{"compound": "Sr₂PbWO₆", "space_group": "No. 14", "method": "r2SCAN", "calculated energy gap [eV]": 2.16}